DFT results

| formula | symmetry | system | method | result |
|---|---|---|---|---|
| Bi2Te3 | R-3m | - | GFN1-xTB (tight binding) | lowest optical phonon at the zone centre (negative if imaginary) 46.05 cm⁻¹ |
| Bi2Se2Te | - | sheet, -0.75% biaxial strain in its plane | HSE06@PBE | calculated band gap 1.6 eV |